{"compound": "monoclinic InGaZnO4", "space_group": "P2/m", "system": "indium-site vacancy adjacent to a silicon-for-gallium substitution, row-ordered Ga/Zn, charge state -1, S = 1/2, In site with 6 O neighbors at an average distance of 2.19 Å, approximately C1 symmetry", "method": "DD-PBE0 on HSE06 geometries", "total net spin on gallium atoms [electrons]": 0.00, "total net spin on indium atoms [electrons]": -0.01, "total net spin on oxygen atoms [electrons]": 1.01, "total net spin on silicon atoms [electrons]": 0.00, "total net spin on zinc atoms [electrons]": 0.01}
{"compound": "O vacancy in amorphous Ga–Zn–O with a cation ratio Ga:Zn of 1:5", "system": "150-atom cell, configuration 5", "method": "r²SCAN", "remark": "a learned potential made the glass; not checked against measurements; the RPA puts such levels lower in energy", "thermodynamic (+2/0) level measured downwards from the conduction band minimum, with the site optimized separately for each charge state [eV]": -0.15}
{"compound": "Mo", "space_group": "Im-3m", "system": "interstitial H at the 1/2⟨111⟩ edge dislocation, Burgers vector 1/2⟨111⟩, line along ⟨112⟩, glide plane (110), one defect per 7.7 Å of line", "method": "RPBE on PBEsol geometries", "remark": "the same calculation in r2SCAN missed its lab check in other metals", "dislocation binding energy E_b (E_b > 0 means attraction) [eV]": 0.69}
{"compound": "amorphous InGaZnO_x (In/Ga/Zn molar ratio 1/2/1)", "system": "O atom (neighbours Ga at 1.89 Å (which has 4 O), Zn at 1.95 Å (4 O), Zn at 1.99 Å (4 O); 2.45 Å from the defect) with the most spin in its sphere at interstitial H (charge 0; as H on metal; nearest metals Zn at 1.6 Å, Ga at 2.6 Å, Zn at 3.2 Å, Ga at 3.4 Å and In at 3.4 Å)", "method": "r²SCAN", "remark": "a learned potential made the glass; the structure isn't a minimum in HSE06; this form is never the stable one in HSE06", "isotropic ¹⁷O hyperfine constant a_iso [MHz]": -69.0, "¹⁷O hyperfine coupling A_xx (smallest-magnitude principal value) [MHz]": -23.0, "¹⁷O hyperfine coupling A_yy (intermediate-magnitude principal value) [MHz]": -24.0, "largest-magnitude principal component of the oxygen-17 hyperfine interaction [MHz]": -159}
{"compound": "Ru(0001)-(2×2) with 0.25 ML of O in hcp sites", "system": "Cl atom (in C3H7ClSi; bonded to Si, and to Ru of the surface) of reacted Si(nPr)Cl3 (split into C3H7ClSi (on O and Ru) and 2 × Cl (on Ru)), coverage = 0.99/nm2", "method": "RPBE ΔSCF on r2SCAN+rVV10 geometries", "remark": "its lab check passed, but had no case like this; other products may be lower", "Cl 2p3/2 core-level binding energy (CLBE, Fermi-level reference, aligned to one measured peak) [eV]": 198.75}
{"compound": "gas-phase reaction Zr(NMe2)3(OtBu) → Zr(NMe2)3 + OtBu", "method": "CCSD(T)//PBE0-D3(BJ)", "remark": "not checked against measurements", "bond strength as the dissociation enthalpy at T = 298 K [kJ mol⁻¹]": 500.9}
{"compound": "gas-phase dissociation SiHMe2 → SiMe2 + H", "method": "ωB97M-V//ωB97X-D3(BJ)", "remark": "not checked against measurements", "bond dissociation energy at 0 K [eV]": 2.67}
{"compound": "structurally amorphous PdSi", "system": "melt-quenched, static structure", "method": "PBEsol + Kubo-Greenwood", "remark": "the same calculation in r2SCAN missed its lab check on glasses; a learned potential made the glass", "residual resistivity ρ_0 [micro-ohm cm]": 154}
{"compound": "WO2I2* → WO2I* + I* on the Si-terminated tetragonal WSi2(112) surface", "method": "RPBE//rev-vdW-DF2", "remark": "this method puts whole depositions too far uphill; the surface itself rearranges", "reaction energy for separately adsorbed reactants and products [eV]": -1.21}
{"compound": "monoclinic Ga2O3", "system": "tellurium-for-oxygen substitution, on O bonded to 3 Ga at 1.91 Å on average, magnetization 1 μB per cell at charge +1 and 0 μB per cell at charge 0", "method": "HISS", "remark": "one charge is never the lowest (negative U); such values missed their lab check", "PL band width W(0 K) for electron capture by the +1 state [eV]": 0.48}
{"compound": "AlN", "space_group": "P63mc", "system": "threading edge (a-type) dislocation, Burgers vector 1/3⟨11-20⟩, line along [0001], glide plane (1-100), core structure: 5/7 ring, dipole array with cores 18 Å apart", "method": "HSE06 on r2SCAN geometries", "remark": "not checked against measurements", "dislocation line energy (core + elastic) [eV/Å]": 2.931}
{"compound": "amorphous SiO2 surface at a coverage of 4.1 Si-CH3 groups per nm²", "system": "Hf atom (bonded to 4 Br, and to 2 O of the surface) of intact adsorbed HfBr4, coverage = 0.69/nm2", "method": "HSE06 ΔSCF on r2SCAN+rVV10 geometries", "remark": "not checked against measurements; one small patch, and a learned potential made the glass; less sure for a transition metal in a compound", "hafnium 4f7/2 core-electron binding energy shift (ΔCEBE) from Hf bonded to 4 Br in gaseous HfBr4 [eV]": -1.81}
{"compound": "amorphous InGaZnO_x (In/Ga/Zn molar ratio 2/3/1)", "system": "O atom (neighbours Ga at 1.88 Å (which has 4 O), Zn at 1.94 Å (4 O), In at 2.33 Å (5 O); 1.53 Å from the defect) at an O vacancy (charge +2; the missing O was bonded to 2 In, 1 Ga and 1 Zn; nearest metals Ga at 1.7 Å, Zn at 2.1 Å, In at 2.4 Å, In at 2.5 Å and In at 3.5 Å)", "method": "r²SCAN", "remark": "such values missed their lab check; a learned potential made the glass; includes a lasting rearrangement of the glass", "oxygen-17 quadrupolar coupling C_Q [MHz]": 3.91, "quadrupolar asymmetry": 0.78}
{"compound": "an isolated pair of neutral Co and Cd atoms", "system": "lowest electronic state found, positive if the Cd end is positive", "method": "scalar-relativistic r2SCAN", "μ(R = 0.7 Å) [D]": 1.65, "μ(R = 0.8 Å) [D]": 2.03, "μ(R = 0.9 Å) [D]": 2.24, "μ(R = 1 Å) [D]": 1.89, "μ(R = 1.1 Å) [D]": -0.01, "μ(R = 1.2 Å) [D]": -0.52}
{"compound": "(110)-oriented Os2Al3-type Ru2Al3 surface with extra Ru2Al3 lattice sites filled at random to a coverage of 0.5 monolayer", "system": "averaged over 2 configurations, surface cell area 155 Å²", "method": "r2SCAN + Boltzmann transport", "remark": "this method missed its lab check on pure metals", "surface diffuseness 1 − p (0 = fully specular)": 0.811, "direction-averaged (ρ − ρ_bulk)·d per surface of a thick film [μΩ cm nm]": 41.32, "thickness-normalized surface resistivity contribution, Δρ·t per surface, thick film, [1-10] current direction [μΩ cm nm]": 26.22, "thickness-normalized surface resistivity contribution, Δρ·t per surface, thick film, [001] current direction [μΩ cm nm]": 56.42}
{"compound": "decomposition of gaseous CHF2CF2CHF2⁻ (loosely associated fragments) into neutral CHF2CFCHF2 and the F⁻ anion", "system": "parent molecule: 1,1,2,2,3,3-hexafluoropropane", "method": "ωB97M-V//ωB97X-D3(BJ)", "remark": "not checked against measurements; the ion is at best metastable", "E_diss at 0 K [eV]": 1.61}
{"compound": "HfO2, polar orthorhombic phase (Pca21)", "system": "(011) orientation, +3% biaxial strain, uniform P reversal, SA pathway (O across the cation planes) via Pbcm", "method": "GGA-PBEsol", "remark": "not checked against measurements", "barrier height for polarization switching [meV per formula unit]": 160.8, "spontaneous polarisation along c, taken as half the switched charge [μC cm⁻²]": 73.8}
{"compound": "amorphous InGaZnO_x (In/Ga/Zn molar ratio 4/1/1)", "system": "O atom (bonded to 3 In; 2.87 Å from the defect) at an O vacancy (charge +2; the missing O was bonded to 3 In and 1 Zn; nearest metals In at 2.3 Å, In at 2.4 Å, In at 2.4 Å, Zn at 2.7 Å and Ga at 3.6 Å)", "method": "r²SCAN", "remark": "not checked against measurements; a learned potential made the glass; includes a lasting rearrangement of the glass; without the cell's charged background, about 0.2 eV higher per unit of positive charge; with the core hole its sign may differ", "O 1s binding energy shift without final-state effects, relative to the O average in the defect-free film [eV]": -0.45, "O 1s BE shift (initial state only, same atom, defective minus pristine) [eV]": 0.22}
{"compound": "bare β-Si3N4 (0001) surface", "system": "surface N atom (bonded to 2 Si, and to Si of the adsorbate; 0.2 Å below the adsorbate-free surface's top heavy atom) beside reacted SiH2Cl2 (split into ClH2Si (on N and Si) and Cl (on Si)), coverage = 0.67/nm2", "method": "r2SCAN ΔSCF on r2SCAN+rVV10 geometries", "remark": "its lab check passed, but had no case like this; the surface is metastable, as it has a lower form; other products may be lower", "E_B(N 1s) (adsorbate-free surface E_vac = 0, calibrated to one experimental line) [eV]": 403.62, "N 1s core-level shift with respect to the substrate line [eV]": 0.98, "initial-state term of ΔE_B(N 1s) relative to the substrate line [eV]": 0.86, "final-state relaxation term in BE(N 1s) − BE(substrate N 1s) [eV]": 0.12}
{"compound": "α-Al2O3", "space_group": "R-3c", "system": "hydrogen in an interstitial position, net spin moment: 1 μB for charge 0, 0 μB for charge -1", "method": "r²SCAN", "remark": "one charge is never the lowest (negative U); such barriers missed their lab check, and real ones can be far lower", "ΔE_b for electron capture, q = 0 (classical, from potential energy curves along the configuration coordinate) [eV]": 0.05, "electron capture barrier from Marcus theory (initial charge state 0) [eV]": 0.04, "activation barrier for capture of a hole at charge -1, Marcus model [eV]": 0.34}
{"compound": "gas-phase reaction Mn(EtCp)2 + H2O → Mn(EtCp)(OH) + EtCpH", "method": "ωB97M-V//PBE0-D3(BJ)", "remark": "not checked against measurements; a ground state's spin is unsure; the products need a change of spin; the barrier from the reactants' complex may be much higher", "enthalpy of activation, ΔH‡, at T = 298 K for a single step, with separated reactants as the zero of enthalpy [kJ mol⁻¹]": 155.2, "one-step free-energy barrier at T = 298 K and p = 1 bar, measured from the isolated reactants [kJ mol⁻¹]": 197, "one-step free-energy barrier at T = 500 K and p = 1 bar, measured from the isolated reactants [kJ mol⁻¹]": 226, "one-step free-energy barrier at T = 700 K and p = 1 bar, measured from the isolated reactants [kJ mol⁻¹]": 256}
{"compound": "the gas-phase dissociative ionization e⁻ + SiMe(OEt)2 → SiMe(OEt)⁺ + OEt + 2 e⁻", "method": "PBE0-D3(BJ)//ωB97X-D3(BJ)", "remark": "not checked against measurements; a structure keeps a stray imaginary mode", "0 K thermochemical limit for the reaction [eV]": 10.93}
{"compound": "two-atom system of uncharged Mo and Bi in free space", "system": "lowest state identified, atoms colliding head-on, vs. initial relative kinetic energy", "method": "scalar-relativistic PBE0", "remark": "not checked against measurements", "minimum internuclear distance at a collision energy of 300 eV [angstrom]": 1.002, "minimum internuclear distance at a collision energy of 1000 eV [angstrom]": 0.749, "minimum internuclear distance at a collision energy of 3000 eV [angstrom]": 0.547}
{"compound": "an O vacancy near the interface of amorphous HfO2 on amorphous InGaZnO4", "system": "2.4 Å into the amorphous InGaZnO4 from interface 1, at a site bonded to 1 Ga + 2 In + 1 Zn", "method": "HSE06", "remark": "one site in one model; one charge is only metastable; the glass itself may hold the carrier; includes a wider rearrangement of the stack; not converged with the cell's size; a lower structure may be missing; this method missed its lab check; includes rebonding", "mass-weighted distortion ΔQ (+2/0) [amu^½ Å]": 19.7}
{"compound": "dissociation of adsorbed SiH3CH3 into adsorbed SiH2CH3 and an adsorbed H atom on Si-terminated IrSi(011) (axes b < a < c)", "method": "harmonic transition-state theory on r2SCAN+rVV10//rev-vdW-DF2", "remark": "the same calculation in rev-vdW-DF2 missed its lab check on barriers; the saddle has no imaginary mode on a rigid slab; it probably has a faster way to split; the saddle is mainly another motion than the bond's breaking", "decadic logarithm of the forward rate coefficient in s⁻¹ at 200 °C": 11.7, "decadic logarithm of the forward rate coefficient in s⁻¹ at 300 °C": 11.8, "decadic logarithm of the forward rate coefficient in s⁻¹ at 400 °C": 11.9, "300 °C reverse rate constant per site at unit coverages, log10(k/s⁻¹)": -3.4, "reactive sticking coefficient at 300 °C (log10)": -0.1}
{"compound": "4H-SiC", "space_group": "P63mc", "system": "interstitial Al, 4H polytype, charge +3, no free-carrier scattering, 1e20 defects/cm³, 300 K, relaxation-time approximation", "method": "PBEsol (partly with r2SCAN force constants) + T-matrix and Boltzmann transport", "remark": "the same calculation in r2SCAN missed its lab check on dopants that give free carriers; the defect's scattering is probably a little low", "phonon frequency at 50% thermal conductivity accumulation [THz]": 3.5, "phonon mean free path Λ corresponding to a normalized cumulative thermal conductivity of 50% [nm]": 1100}
{"compound": "Te-substitutional Pd in freestanding ML 2H-MoTe2", "method": "rev-vdW-DF2", "remark": "not checked against measurements", "formation energy when neutral (from fcc Pd and solid Te) [eV]": 2.01}
{"compound": "bare Si(100), with buckled dimers (p(2×2))", "system": "removal of one surface atom as Si(g), 1.18 nm² cell", "method": "rev-vdW-DF2//r2SCAN+rVV10", "remark": "not checked against measurements; an upper bound", "lowest removal energy found among the sites, with any ligands supplied by the surface [eV]": 5.83}
{"compound": "orthorhombic NbIr", "space_group": "Pmma", "system": "r2SCAN-relaxed structure, b < c < a", "method": "HSE06", "average Fermi velocity [×10⁵ m/s]": 6.09}
{"compound": "cubic InP", "space_group": "F-43m", "system": "substitutional C on the In site at the P-core 30° Shockley partial, Burgers vector 1/6⟨112⟩, line along ⟨110⟩, glide plane (111), core structure: glide set, with its core atoms paired along the line, one defect per 16.7 Å of line", "method": "HSE06 on r2SCAN geometries", "remark": "the same calculation in r2SCAN missed its lab check in Si", "defect–dislocation binding energy at E_F = E_V + 0.55 eV, positive for attraction [eV]": 0.79, "defect–dislocation binding energy at E_F = E_V + 1.29 eV, positive for attraction [eV]": 1.66}
{"compound": "gaseous TiF4(NCMe)", "system": "name: (acetonitrile)tetrafluorotitanium", "method": "ωB97M-V//ωB97X-D3(BJ)", "energy change of the cation on relaxation from the neutral geometry (with rearrangement) [eV]": -2.32, "change in anion energy upon optimization from the neutral structure to loosely bound fragments [eV]": -1.58}
{"compound": "clean (110)-oriented RuAl surface", "system": "surface Al atom (bonded to 6 Ru and 3 Al, and to O of the adsorbate; 0.1 Å above the adsorbate-free surface's top heavy atom) beside intact adsorbed HCHO, coverage = 1.00/nm2", "method": "RPBE ΔSCF on r2SCAN+rVV10 geometries", "remark": "its lab check passed, but had no case like this", "Al 2p3/2 core-level shift with respect to the substrate line [eV]": 0.62}